Simulation summary

Mg14ZnFeO16 (space group P4/mmm) by r2SCAN+U => ⟨q_Bader⟩(Mg) 1.74 e, ⟨q_Bader⟩(Zn) 1.30 e, ⟨q_Bader⟩(Fe) 1.39 e, ⟨q_Bader⟩(O) -1.69 e
RhPdZnIn (space group Pmmm) by DFT (r2SCAN) => ⟨q_Bader⟩(Rh) -0.59 e, ⟨q_Bader⟩(Pd) -0.55 e, ⟨q_Bader⟩(Zn) 0.44 e, ⟨q_Bader⟩(In) 0.70 e
Sc6CoRh2 (space group Fmmm) by DFT (r2SCAN) => ⟨q_Bader⟩(Sc) 1.15 e, ⟨q_Bader⟩(Co) -1.94 e, ⟨q_Bader⟩(Rh) -2.48 e
SrSbAs (space group P2_1/m, No. 11) by r2SCAN+rVV10 => ⟨q_Bader⟩(Sr) 1.40 e, ⟨q_Bader⟩(Sb) -0.55 e, ⟨q_Bader⟩(As) -0.85 e